DFT results

Calculations on gaseous Co(SiHCl2)(tmeda)Cl (tmeda: tetramethylethylenediamine) with ωB97M-V//ωB97X-D3(BJ) yield an energy of the doublet relative to the quartet of 37.8 kJ/mol.